* O2 S6 Si1 Sn6 (space group Imm2, no. 44): r²SCAN+rVV10 (remark: doubtful: the cell and its end members may not have kept one structure) enthalpy of mixing ΔH_mix from the F4̄3m end members Sn₆SiO₈ and Sn₆SiS₈ -15.72 meV atom⁻¹